crystal; symmetry; system; theory; remark; computed Eg [eV]; observed
ZrS2Br2; C2/m, No. 12; two-dimensional (2D) nanosheet, layer count 1; LDA; -; 1.46; -
Sn3S3Se2Te; Cm, No. 8; two-dimensional (2D) nanosheet, layer count 1; LDA; doubtful: the gap is so narrow that the bands may be crossed or inverted; 0.11; -
Mg2Ga; R32; (10-10) surface, 9.2 Å film; SCAN+rVV10; -; 0.00; -
HfTa5Ir10; P2/m; -; LDA; -; 0.00; -
LiLuSTe; P3m1, No. 156; (11-20) slab, 12.2-Å-thick slab; HSE06; -; 2.78; -
Ca3SnSe4; -; film with its surfaces parallel to the (110) planes, around 12 Å thick, {100} surface in the parent cubic setting, substitutional Zn on the outermost Ca sites; HSE06; doubtful: the k-points may have missed a band edge, or a crossing of bands; 0.52; -
HfMn4As2; P42/mnm, No. 136; (100) slab, 3.5-Å-thick slab; PBEsol+DMFT; -; 0.00; -
V2TiMoO8; Cmm2; (100) surface, 9.7 Å film; r²SCAN+rVV10; -; 0.00; -
ordered Na0.5Li0.5Mg2InSe4; Pm, No. 6; -; B3PW91; -; 2.38; -
ZnGeN2; R3m, No. 160; (11-20) slab, 8.0-Å-thick slab; LDA; -; 0.43; bulk ZnGeN2 (Pna21): band gap 3.2 eV
Li3PdGa2Al3; P-62m; -; AM05; -; 0.00; -
Sc3UCo6Ge2; P3m1; -; AM05; -; 0.00; -
Fe10Si; C2/m, No. 12; (100) slab, 9.9-Å-thick slab; HSE06; -; 0.00; -
D019 Ni3Al; -; -; PBEsol; -; 0.00; Ni3Al (phase not stated): band gap 0 eV (metallic, no gap)
InCu5Ga2; I4/mmm; -; r2SCAN; -; 0.00; -
CaLaS2; -; film with its surfaces parallel to the (110) planes, around 12 Å thick, {100} surface in the parent cubic setting, substitutional Pb on the outermost Ca sites; HSE06; -; 0.00; -